DFT results

According to optB88-vdW//r²SCAN+rVV10, an inhibitor layer of CF3C2H4SH (bound by CF3C2H4SH → C3H4SF3* + ½ H2) on clean TiN(100) (1.78 nm² cell) (remark: r2SCAN+rVV10 missed its lab check on layers' densities and losses; its electronic state is in doubt; the full layer is bonded otherwise than a lone molecule) has a coverage at saturation, defined by site exhaustion or by further molecules gaining over 0.7 eV less than the first of 5.6 molecules per nm². At the RPBE//r²SCAN+rVV10 level, an inhibitor layer of aniline (bound by aniline → C6H6N* + ½ H2) on (110)-oriented Mo with a (2×1) superstructure of O in threefold hollows (one O per two surface Mo atoms) (1.82 nm² cell) (remark: r2SCAN+rVV10 missed its lab check on layers' densities and losses) shows a coverage at saturation, defined by site exhaustion or by further molecules gaining over 0.7 eV less than the first of 3.3 molecules per nm². According to r²SCAN+rVV10, an inhibitor layer of FC6H4NH2 (bound by FC6H4NH2 + OH* → C6H5NF* + H2O) on non-crystalline HfO2 with 6.7 surface OH groups per square nanometer (1.19 nm² cell) (remark: this method missed its lab check on layers' densities and losses; one patch of a glass that a learned potential made) has a coverage at saturation, defined by site exhaustion or by further molecules gaining over 0.5 eV less than the first of 3.3 molecules per nm². According to rev-vdW-DF2//r²SCAN+rVV10, an inhibitor layer of 1,2-ethanedithiol (bound by ethanedithiol → C2H5S2* + ½ H2) on bare W(110) (1.48 nm² cell) (remark: r2SCAN+rVV10 missed its lab check on layers' densities and losses; a denser layer of further products may form) has a coverage at saturation, defined by site exhaustion or by further molecules gaining over 2.0 eV less than the first of 3.4 molecules per nm².